Calculations on the reaction O-Ti(OiPr)3* + H2O → O-Ti(OH)(OiPr)2* + iPrOH (co-reactant's ligand exchange; following O-H* + Ti(OiPr)4 → O-Ti(OiPr)3* + iPrOH; the grafted Ti is bonded to one O and two OH of the surface) on hydroxylated α-Al2O3(0001) surface with 15.3 nm⁻² of bridging OH (simulation cell of area 1.37 nm²) with r²SCAN+rVV10 yield a vacuum-referenced highest occupied level of the unreacted slab of -5.88 eV, an E_LUMO − E_vac of the slab before reaction of -1.59 eV and a Δμ_z per cell at the TS relative to the surface before reaction (z along the outward normal) of -0.08 e Å.
With r²SCAN+rVV10, we obtain for the reaction Si-O-H* + GaMe3 → Si-O-GaMe2* + CH4 (next cycle's ligand exchange; following O-H* + SiCl4 → O-SiCl3* + HCl and then O-SiCl3* + H2O → O-SiCl2(OH)* + HCl and then O-SiCl2(OH)* + H2O → O-SiCl(OH)2* + HCl and then O-SiCl(OH)2* + H2O → O-Si(OH)3* + HCl; the grafted Si is bonded to one O of the surface) on hydroxylated α-cristobalite SiO2(101) (single silanols, 4.9 OH/nm²) (simulation cell of area 1.63 nm²) a vacuum-referenced highest occupied level of the unreacted slab of -7.95 eV, an E_LUMO − E_vac of the slab before reaction of -1.39 eV and a Δμ_z per cell at the TS relative to the surface before reaction (z along the outward normal) of 0.04 e Å.